First-principles data

formula & symmetry & system & method & remark & result \\
\hline
Hf2ZrCr2N5 & R-3m & neutral Hf-on-Cr antisite, 40-atom cell, from the pure elements & DFT (PBEsol) & - & defect formation energy -3.23 eV \\
InAl2C & P63/mmc & Pb substituting for In, 1 in 8 & r2SCAN+rVV10+SOC & - & ΔE$_{sub}$ 0.41 eV \\
La$_{3}$Pt$_{4}$Cd$_{4}$ & Immm & - & r2SCAN meta-GGA & - & formation energy per atom -0.87 eV per atom \\
Ba2CuZn3Sn4 & P-4m2 & - & r2SCAN+SOC & - & density of states within about 0.4 eV of the Fermi energy 0.308 states/eV per atom \\
ordered Mg$_{0.5}$Zn$_{0.5}$S & Cm & - & HSEsol & - & calculated E$_{g}$ 3.63 eV \\
ZrSn$_{4}$S$_{2}$Se$_{8}$ & Cm & two-dimensional (2D) nanosheet, 1 ML & HSE06+D3(BJ) & - & calculated E$_{g}$ 1.00 eV \\
γ-CuTi-type TiAg & - & - & r2SCAN meta-GGA & - & density of states within about 0.4 eV of the Fermi energy 0.514 states/eV per atom \\
IrCo2AgAl4 & R-3m & - & BEEF-vdW & doubtful: it includes the strain energy of another functional's geometry & formation energy per atom -0.44 eV per atom \\